Task: estimate the DFT-r2SCAN result for a $\mathrm{Ir_{Ga}}$ center in cubic Ga$_7$AlAs$_8$ (F$\bar{4}$3m, cubic) (alloy with ordered site occupancy, 4a crystallographic site with 4 adjacent arsenic atoms, 2.46 Å away on average) (remark: the spin is unsure).
Answer: N$_{unpaired}$ (q = +2) 0.0, N$_{unpaired}$ (q = +1) 1, N$_{unpaired}$ (q = 0) 0.0, N$_{unpaired}$ (q = -1) 1, on-site magnetic moment of Ir in the +1 charge state, integrated over the PAW sphere 0.41 μ_B and on-site magnetic moment of Ir in the -1 charge state, integrated over the PAW sphere 0.42 μ_B

Task: estimate the rev-vdW-DF2 result for the surface reaction SiH$_3$CH$_3$* → SiH$_2$CH$_3$* + H* over NiSi(111) (Ni/Si termination) at an acac coverage of 1.9 per nm² (1.54 nm² cell, acac: acetylacetonate) (remark: this method missed its lab check on clean surfaces' barriers).
Answer: barrier height from the adsorbed reactant to the transition state 0.25 eV, reverse activation barrier from the separately adsorbed products 1.22 eV and E$_{TS}$ − E(gas-phase reactant) -0.16 eV

Task: estimate the PBEsol ΔSCF on r2SCAN+rVV10 geometries result for a surface Ta atom (bonded to 10 Ta, and to O of the adsorbate; 0.1 Å above the adsorbate-free surface's top heavy atom; one of 2 alike) beside intact adsorbed EtOH on bare Ta(110) surface (areal coverage of 0.81 per square nanometer) (remark: at best metastable, as a reacted form is lower).
Answer: Ta 4f7/2 core-level binding energy relative to E$_F$ (calibrated against one experimental peak) 22.07 eV and Ta 4f7/2 binding energy shift relative to the substrate peak 0.51 eV

Task: estimate the rev-vdW-DF2 result for the band of the N-H stretch of hydrogen-bonded NH2 bonded to Hf and Si (one mode per cell) at the reacting site before the step N-H* + N-HfCl3* → (N)2HfCl2* + HCl (earlier: HfCl4 binds at N-H and loses Cl as HCl) on β-Si3N4(0001) with 6.0 NH2 and 6.0 NH per nm² (1.5 nm² cell) (remark: such values missed their lab check in r2SCAN+rVV10).
Answer: harmonic wavenumber 3208 cm^-1

Task: estimate the DFT-HSE06 result for Ir on Si's site in 3C-SiC (F-43m) (3C polytype, charge 0, spin 1/2, about Cs symmetry, nucleus: C with 4 Si at 1.88 to 1.89 Å, 4.77 Å from the atom with the most spin, mean of 2 alike, the 4th highest in isotropic coupling's size of 4 such) (remark: probably depends on the cell's size).
Answer: smallest-magnitude principal component of the carbon-13 HFC tensor 10.1 MHz, principal ¹³C hyperfine coupling constant of intermediate magnitude 10.2 MHz, largest-magnitude principal component of the carbon-13 HFC tensor 12.2 MHz and core contribution to A$_{iso}$(¹³C) -0.36 MHz

Task: estimate the DFT-HSE06 result for the $\mathrm{S_{P}}$-$\mathrm{v_{In}}$ complex in cubic InP (F$\bar{4}$3m, cubic) (charge 0, spin 1, about Cs symmetry, nucleus: P with 4 In at 2.56 to 2.57 Å, 4.07 Å from the atom with the most spin, mean of 2 alike) (remark: the ground state is unsure).
Answer: Voronoi spin population of the atom 0.042 electrons, PAW-sphere s spin population of the atom 0.002 electrons and p-projected spin magnetization within the atom's PAW sphere 0.024 electrons

Task: estimate the r2SCAN+rVV10 result for w-ZnO:Cd with Cd at 8.33% of cation sites ((0001) film, ε$_{xx}$ = ε$_{yy}$ = +1%, single SQS cell (Zn$_{44}$Cd$_4$O$_{48}$)).
Answer: mean in-plane Born effective charge of Zn (plane normal to c) 2.12 e, Z*$_{33}$(Zn), mean, with axis 3 along c 2.14 e, mean in-plane Born effective charge of Cd (plane normal to c) 2.21 e, Z*$_{33}$(Cd), mean, with axis 3 along c 2.24 e, mean in-plane Born effective charge of O (plane normal to c) -2.13 e and Z*$_{33}$(O), mean, with axis 3 along c -2.15 e

Q: What does DFT-HSE06 give for Al on W's site beside a vacancy of S in free-standing monolayer 2H-WS2 (remark: such values missed their lab check)?
A: The (-/2-) thermodynamic transition level above the valence band edge is 2.50 eV, the (-/2-) thermodynamic transition level below the conduction band edge is -0.14 eV and the (-1/-2) transition level referenced to vacuum is -3.61 eV.

Task: estimate the r2SCAN molecular dynamics result for a primary N recoil in hexagonal GaN (P6$_3$mc, hexagonal) (hexagonal wurtzite lattice, struck atom bound to 4 gallium atoms, cell of 192 atoms at 0 K, a single 32.6 eV recoil in the [0.11 0.08 -0.19 -1] direction, 10° from heading straight for a bonded atom, initial line of flight missing the gallium atom 1.9 Å ahead by 0.3 Å).
Answer: ΔE$_{pot}$ at 293.44 fs (relative to the pristine crystal) 19.21 eV, ΔE$_{pot}$ at 437.3 fs (relative to the pristine crystal) 15.01 eV and ΔE$_{pot}$ at 658.34 fs (relative to the pristine crystal) 12.47 eV

Task: estimate the binary-encounter-Bethe (BEB) theory on Hartree-Fock orbitals with an ωB97M-V threshold result for gaseous SnH3(SH) (name: trihydrido(sulfanyl)tin) (remark: this method missed its lab check).
Answer: total electron-impact ionization cross section at the peak 9.27 Å²

Task: estimate the harmonic transition-state theory on RPBE//rev-vdW-DF2 result for SiHI$_2$* → SiI$_2$* + H* on Cl-precovered, Si-terminated Mo$_3$Si(110) (4.4 Cl/nm²) (supercell area of 1.35 nm²).
Answer: log10 of the backward rate constant in site⁻¹ s⁻¹ at 300 °C and unit coverages 12.4

Q: What does rev-vdW-DF2 give for CH$_3$ on Cl/Mo(321) at an Cl precoverage of 7.2 atoms/nm² (supercell area of 1.11 nm²) (remark: this method missed its lab check on clean surfaces)?
A: The adsorption energy E$_{ads}$ (negative = bound) is -2.36 eV and the adsorption energy relative to that on the clean surface (positive = destabilized) is 0.45 eV.

Q: What does PBE0-D3(BJ)/SMD//B3LYP-D4 give for Si-H bond cleavage in Si(SiH$_3$)$_3$-H (Si cluster model) by aqueous HF (6 added explicit waters, c(etchant) = 1 mol/L, along the associative path) (remark: this method missed its lab check; the change with temperature is unreliable)?
A: The lg(k/s⁻¹) per bond from Eyring theory at 80 °C and c(etchant) = 1 mol/L is -2.2.

Task: estimate the r2SCAN+rVV10 result for Gd-doped monoclinic HfO$_2$ (P21/c) with Gd on 6.25% of cation sites and charge-compensating vacancies on 1.56% of O sites (Hf$_{30}$Gd$_2$O$_{63}$ SQS supercell, one configuration, matched to the polar phase's (111) plane at 0% biaxial strain, own lowest-energy orientation) (remark: not checked against measurements; the monoclinic phase is strongly distorted).
Answer: energy difference from the polar Pca2_1 film, E − E$_{film}$(Pca2_1) 41.4 meV per formula unit

Q: What does r2SCAN+rVV10 give for polar orthorhombic (Pca21) HfO$_2$ with Sc on 6.25% of the cation sites and H on 3.12% of the anion sites (no applied stress, one quasirandom Hf$_{30}$Sc$_2$O$_{62}$H$_2$ supercell, single-domain homogeneous reversal by way of the T phase (P4_2/nmc))?
A: The transition-state volume per cation is 32.99 Å³ and the calculated energy band gap (at the transition state) is 4.9 eV.

Q: What does r2SCAN with a full core hole give for an O atom (neighbours Ga at 1.84 Å (which has 4 O), Zn at 1.90 Å (4 O), Zn at 1.94 Å (4 O)) in amorphous gallium-zinc oxide (1:1 Ga:Zn) (non-defective cell, melt-quench realization 8, spectrum broadened by 1 eV, photon energies calibrated using the experimental ZnO peak) (remark: such values missed their lab check; a learned potential made the glass)?
A: The E$_{onset}$ (O K-edge, σ = 0.25 Mb) is 532.19 eV, the O K-edge XAS centroid (528–548 eV) is 538.55 eV, the energy of the 1st of 2 peaks in the oxygen K-edge X-ray absorption spectrum is 536.2 eV and the O K-edge absorption peak energy (2nd of 2 peaks) is 543.5 eV.

Q: What does DLPNO-CCSD(T)/CBS//B3LYP-D4 plus ωB97M-V/SMD solvation give for the aqueous cleavage of the Si-H bond of SiH2(OH)-H by F⁻ (3 further explicit waters, etchant at 1 mol/L, associative path) (remark: this method missed its lab check; the change with temperature is unreliable)?
A: The lg(k/s⁻¹) per bond from Eyring theory at 80 °C and c(etchant) = 1 mol/L is -2.5.

Q: What does r2SCAN+rVV10//rev-vdW-DF2 give for dissociation of adsorbed AlH(CH$_3$)$_2$Cl into AlH(CH$_3$)$_2$* and Cl* on Al-terminated Ni$_2$Al$_3$(10$\bar{1}$1) (remark: the same calculation in rev-vdW-DF2 missed its lab check; an earlier saddle may be higher)?
A: The barrier height from the adsorbed reactant to the transition state is 0.07 eV.

Q: What does HSE06 on r2SCAN geometries give for selenium replacing silicon at the Frank partial dislocation bordering an inserted extra plane in cubic Si (Fd$\bar{3}$m, cubic) (Burgers vector 1/3⟨111⟩, line along ⟨110⟩, fault plane (111), core structure: 5/7 ring, with every atom fourfold, one defect per 15.4 Å of line) (remark: the same calculation in r2SCAN missed its lab check)?
A: The defect–dislocation binding energy at midgap E$_F$, q = 0 at the core and q = +1 in the bulk, positive for attraction is 1.35 eV, the binding energy to the dislocation in charge state +2 (positive = attractive) is 0.75 eV, the binding energy to the dislocation in charge state +1 (positive = attractive) is 1.08 eV and the binding energy to the dislocation in charge state 0 (positive = attractive) is 1.70 eV.

Task: estimate the DD-PBE0 on HSE06 geometries result for Ca on Hf's site next to W on Hf's site in monoclinic HfO2 (P21/c) (charge +1, spin 1/2, about C1 symmetry, nucleus: W with 7 O at 1.81 to 2.30 Å, part of the defect, 3.76 Å from the atom with the most spin) (remark: transition-metal guests' couplings missed their lab check; this charge is never the stable one; the isotropic part lacks core polarization).
Answer: axial part b of the tungsten-183 hyperfine interaction (A∥ = a$_{iso}$ + 2b) -0.07 MHz

Task: estimate the r2SCAN-D4//ωB97X-D3(BJ) result for the gas-phase dissociative ionization e⁻ + RhCp(CO)(thf) → RhCp(CO)⁺ + THF + 2 e⁻ (thf: tetrahydrofuran) (remark: not checked against measurements).
Answer: thermochemical onset at 0 K 7.87 eV

Task: estimate the rev-vdW-DF2 result for the band of the C-H stretch of CH3 bonded to N (2 modes per cell) at the reacting site after the step SiMe3(NMe2) → SiMe3* + NMe2* on pristine Cu(100) (1.0 nm² surface cell) (remark: not checked against measurements; the product may have lower forms).
Answer: infrared intensity per cell for polarization perpendicular to the surface 26 km/mol

Q: What does ωB97M-V//ωB97X-D3(BJ) give for gaseous Ti(MeCp)H3 (name: trihydrido(methylcyclopentadienyl)titanium)?
A: The Ti 3d contribution to the orbital occupied by the extra electron at the optimized anion geometry is 89 %, the C 2p contribution to the orbital occupied by the extra electron at the optimized anion geometry is 6 % and the RMS radius of the excess-electron orbital in the relaxed anion is 1.2 Å.

Task: estimate the DFT-PBEsol result for one adsorbed Pb atom on an Ru(0001) substrate (remark: the same calculation in r2SCAN+rVV10 missed its lab check on metal adatoms).
Answer: adsorption energy relative to the free atom (negative = bound) -4.473 eV

Q: What does DFT-HSE06 give for a $\mathrm{Na_{Al}}$ center in corundum (Al$_2$O$_3$) (total magnetic moment 1 μB for q = -1 and 0 μB for q = -2) (remark: such values missed their lab check)?
A: The Franck–Condon shift d$_{FC}$ in charge state -1, from the geometry of charge state -2 is 1.03 eV, the Huang–Rhys factor for lattice relaxation after the charge-state change -2 → -1, evaluated in charge state -1 is 14, the effective vibrational quantum ħΩ at charge -1 along the generalized coordinate Q between charge states -1 and -2 is 60 meV, the Franck–Condon shift d$_{FC}$ in charge state -2, from the geometry of charge state -1 is 1.60 eV, the Huang–Rhys factor for lattice relaxation after the charge-state change -1 → -2, evaluated in charge state -2 is 21 and the effective vibrational quantum ħΩ at charge -2 along the generalized coordinate Q between charge states -1 and -2 is 68 meV.

Q: What does HSE06 on r2SCAN geometries give for Be-substituted BP (F-43m, B-site dopant fraction 6.25%, dopant concentration 2.7×10²¹ cm⁻³) (neutral dopants on a regular lattice, r2SCAN cell of the dopant-free crystal, SOC off) (remark: not checked against measurements)?
A: The dopant-induced VB edge shift (host-core reference) is 0.366 eV, the retained spectral weight at the valence band maximum (VBM) is 92 %, the beryllium character of the valence band edge is 4.7 %, the dopant-induced CB edge shift (host-core reference) is 0.180 eV, the spectral weight P$_{Km}$(k) of the conduction band edge state is 97 % and the projection of the CBM state onto Be is 1.8 %.

Q: What does harmonic transition-state theory on r2SCAN+rVV10//rev-vdW-DF2 give for the elementary step TiCl$_4$(ads) + SiI$_3$(ads) → TiCl$_3$(ads) + SiClI$_3$(ads) on Si-terminated C49 TiSi$_2$(021) (a < c < b axis setting) (remark: the same calculation in rev-vdW-DF2 missed its lab check on barriers; the surface itself rearranges; an adsorbate has partly split; close to its periodic image, so may depend on the cell's size; DFT didn't follow the whole path)?
A: The log10 of the forward rate constant in s⁻¹ at 200 °C, per site at unit coverages is 8.6, the log10 of the forward rate constant in s⁻¹ at 300 °C, per site at unit coverages is 9.2 and the log10 of the forward rate constant in s⁻¹ at 400 °C, per site at unit coverages is 9.7.

Q: What does rev-vdW-DF2 give for the band of the rock of CH3 bonded to N (the higher in wavenumber of 2 such; 4 modes per cell) at the reacting site after the step Hf(NMe2)4 → Hf(NMe2)3* + NMe2* on bare AlN(10$\bar{1}$0) (0.9 nm² surface cell) (remark: the product may have lower forms)?
A: The intensity-weighted ⟨ν̃_harm⟩ is 1224 cm^-1.

Task: estimate the DD-r2SCAN + one-dimensional multiphonon theory with HSE06 coupling result for a $\mathrm{Mn_{B}}$ center in cubic BN (M$_{tot}$ = 1 μ_B at q = +1, M$_{tot}$ = 2 μ_B at q = 0, metastable state at q = 0) (remark: a lower electronic state was found; a real capture probably passes through an excited state; other routes probably dominate; such values missed their lab check badly, and real capture can be far faster).
Answer: hole-capture cross section of the 0 charge state at 300 K, direct multiphonon process 6.8e-22 cm²

Task: estimate the B2GP-PLYP-D3(BJ)//ωB97X-D3(BJ) result for the gas-phase dissociation BMe3(SMe2) → BMe3 + Me2S (remark: not checked against measurements).
Answer: bond dissociation energy at 0 K 0.29 eV

Task: estimate the DFT-HSE06 result for an O atom (bonded to 1 Si at 1.61 Å, 1 Zr at 2.16 Å and 1 Hf at 2.60 Å; 3.0 Å from the defect's centre; 0.3 Å into the amorphous SiO2 from the interface) at an O vacancy with added Cl (charge -1; 0.6 Å into the orthorhombic Hf0.5Zr0.5O2 from the interface) in a stack of orthorhombic-phase (100) Hf$_{0.5}$Zr$_{0.5}$O$_2$ on top of a-SiO$_2$ (remark: one small model of the interface; the alloy is an ordered stand-in).
Answer: ground-state IAO charge of O -0.89 e

Q: What does r2SCAN+rVV10 give for Ge(110), with one H on each top Ge atom, after adsorbing 8.8 H per nm² (1.36 nm² cell) (remark: a rebuilt layer, which a real surface needn't reach)?
A: The number of severed backbonds in the slab cell is 10.